{"formula": "ordered In0.875Al0.125Sb", "sg": "F-43m", "xc": "HSE06 with spin-orbit coupling where it matters, averaged at 300 K, over all directions", "mean hole mass in HSE06 [mₑ]": 0.36}
{"formula": "stannite Cu2ZnSiTe4", "xc": "HSE06 with spin-orbit coupling where it matters, averaged at 300 K, over all directions", "mean hole mass in HSE06 [mₑ]": 0.40}